Task: estimate the GGA-PBEsol result for BiCuO2 in C2/m.
Answer: magnetization M 0.00 μB per atom

Q: What does r²SCAN give for tetragonal ZrGaAl₂ intermetallic in No. 139?
A: The magnetization M is 0.00 μB per atom.

Q: What does r²SCAN give for orthorhombic Ca₂PdPt₂ intermetallic in No. 71?
A: The magnetization M is 0.00 μB per atom.

Q: What does r²SCAN give for orthorhombic strontium orthogermanate in No. 70?
A: The magnetization M is 0.00 μB per atom.

Q: What does r²SCAN give for BiSbO2I2 in Cm?
A: The magnetization M is 0.00 μB per atom.

Task: estimate the r²SCAN result for rhombohedral calcium tin sulfide (CaSnS₂) in No. 166.
Answer: magnetization M 0.00 μB per atom

Task: estimate the HSE result for Li2SiO3 in Cmc21.
Answer: magnetization M 0.00 μB per atom

Task: estimate the GGA-PBE result for rhombohedral Ti₂CH in No. 166.
Answer: magnetization M 0.00 μB per atom

Q: What does r²SCAN give for orthorhombic CaMg₂NiIn₂ intermetallic in No. 63?
A: The magnetization M is 0.00 μB per atom.

Task: estimate the optB86b-vdW result for trigonal IrTeSe in No. 156.
Answer: magnetization M 0.00 μB per atom

Q: What does r²SCANh give for Ba8Bi2P3I in C2?
A: The magnetization M is 0.00 μB per atom.

Task: estimate the r²SCAN+rVV10 result for SbAs in P63mc.
Answer: magnetization M 0.00 μB per atom

Q: What does r²SCAN give for orthorhombic yttrium scandium zirconium silicide (YSc₂Zr₂Si₃) in No. 63?
A: The magnetization M is 0.00 μB per atom.

Q: What does r²SCAN give for rhombohedral sodium calcium rhodium hydride (NaCa₃Rh₃H₁₂) in No. 166?
A: The magnetization M is 0.00 μB per atom.

Q: What does r²SCAN+rVV10 give for hexagonal thallium magnesium chloride in No. 194?
A: The magnetization M is 0.00 μB per atom.

Task: estimate the r²SCAN result for rhombohedral lithium zinc vanadate in No. 146.
Answer: magnetization M 0.00 μB per atom

Q: What does r²SCAN+rVV10 give for cubic ThPb₃ intermetallic in No. 221?
A: The magnetization M is 0.00 μB per atom.

Task: estimate the r²SCAN+rVV10 result for monoclinic sodium metastannate in No. 12.
Answer: magnetization M 0.00 μB per atom

Task: estimate the r²SCAN+rVV10 result for tetragonal SnTiO₃ in No. 99.
Answer: magnetization M 0.00 μB per atom

Q: What does r²SCAN give for rhombohedral TiGaO₃I in No. 148?
A: The magnetization M is 0.00 μB per atom.

Q: What does GGA-PBEsol give for rhombohedral SrPoF₆ in No. 148?
A: The magnetization M is 0.00 μB per atom.

Task: estimate the r²SCAN+rVV10 result for trigonal Nb₆InSe₂S₆ in No. 147.
Answer: magnetization M 0.00 μB per atom

Q: What does vdW-DF3-opt2 give for 6R-PbI2 in R-3m?
A: The magnetization M is 0.00 μB per atom.

Task: estimate the r²SCAN+rVV10 result for tetragonal TaScCN in No. 129.
Answer: magnetization M 0.00 μB per atom